Computed values

step from cyclo[CH(O)CHCHCHCHCH]* and O* (initial state) to cyclo[CCHCHCH(O)CHCH]* and OH* (final state) on the Ir(100) facet; RPBE//rev-vdW-DF2 (remark: the barrier may be too low, as DFT didn't follow the whole path; a lower minimum lies just before the saddle); energy barrier measured from the isolated adsorbed reactants 1.32 eV
reaction Rh(C2H4)2(acac)* + O* → Rh(CH3C(O)CHC(CH2)O)(C2H4)2* + OH* on Rh(211) precovered with 7.9 O per nm², 1.78 nm² cell, acac: acetylacetonate; r2SCAN+rVV10//rev-vdW-DF2 (remark: the same calculation in rev-vdW-DF2 missed its lab check on clean surfaces' barriers; the surface itself rearranges; the layer rearranges into a higher form than its reference, and a lower one may exist; the barrier may be too high, as the path starts above the reactants' lowest state; the slab's lower magnetic state isn't used); energy barrier measured from the isolated adsorbed reactants 1.04 eV
reaction CH3CH2OH* + Cl* → CH3CH2O* + HCl* on Mo(110) precovered with 8.0 Cl per nm², cell cross-section 1.12 nm^2; optB88-vdW//rev-vdW-DF2 (remark: the same calculation in rev-vdW-DF2 missed its lab check on clean surfaces' barriers; the layer rearranges into a higher form than its reference, and a lower one may exist; the barrier may be too high, as the path starts above the reactants' lowest state); energy barrier measured from the isolated adsorbed reactants 1.41 eV
reaction Ru(dmpd)2* + O* → Ru(dmpd)* + CH3C(CH2)CHC(CH3)CH2O* on Ru(0001) precovered with 5.0 O per nm², 1.59 nm² cell, dmpd: 2,4-dimethylpentadienyl; RPBE//rev-vdW-DF2 (remark: the barrier may be far too high, as the path may not begin at the reactant's lowest pose; the path may rise further; only an estimate, as no saddle converged); energy barrier measured from the isolated adsorbed reactants 0.80 eV
the reaction TiF4* + Si* → TiF3* + SiF* on Si/Ti-terminated C54-TiSi2(131) (axes a < b < c); RPBE//rev-vdW-DF2; energy barrier measured from the isolated adsorbed reactants 0.96 eV